When GeSc2Te4 (space group I-4m2) is calculated with optB88-vdW, the theoretical bandgap energy is 0.28 eV.
When the (101) surface of SnGe4 (space group I41/a) (9.9 Å film, hydrogen-capped) is calculated with hybrid DFT (HSE06), the theoretical bandgap energy is 1.52 eV.
We ran hybrid DFT (HSE06) on MgRuRhSi (space group F-43m) and found that its theoretical bandgap energy is 0.00 eV.
We ran DFT (PBEsol) on Tm2Ni2Al(010) surface (space group Immm) (slab thickness = 5.3 Å) and found that its theoretical bandgap energy is 0.00 eV.
We ran SCAN+rVV10 on NaCuZrTe3(100) surface (space group Pnma) (slab thickness = 22.1 Å) (remark: doubtful: the gap is so narrow that the bands may be crossed or inverted) and found that its theoretical bandgap energy is 0.09 eV.
When YTiNbIr2 (space group I-4m2) is calculated with hybrid DFT (HSE06), the theoretical bandgap energy is 0.00 eV.
When Zr2VCoCu2 (space group C2/m) is calculated with MVS, the theoretical bandgap energy is 0.00 eV.
When a sheet of HfSTe (space group P3m1) (2 layers) is calculated with HSE12s, the theoretical bandgap energy is 0.40 eV.